First-principles data

orthorhombic NiSi in Pnma, N_Ni–O_Ni defect pair, with both N and O off-center,, MnP-type lattice, 96-site supercell, 2.45 Å apart on sites 2.65 Å apart, with 1 host neighbour(s) in common, N next to 4 Si, O next to 3 Si
functional: r²SCAN
shortest O-Si interatomic distance: 1.76 Å
off-center displacement of O: 1.41 Å